adsorbed CH3O on Si-terminated Mo3Si(110) / r²SCAN+rVV10//rev-vdW-DF2 (remark: the same calculation in rev-vdW-DF2 missed its lab check) / ΔE_form with CH4, H2O and H2 gases as the energy reference 0.29 eV